First-principles data

## CuAsBr2I2 (space group P2/m), external pressure of 1.5 GPa
hybrid DFT (HSE06) results
calculated bandgap: 0.64 eV

## CdHgAsI (space group R3m), biaxially strained by -3% in the (0001) plane, cell otherwise fixed
DFT (PBEsol) results
calculated bandgap: 0.00 eV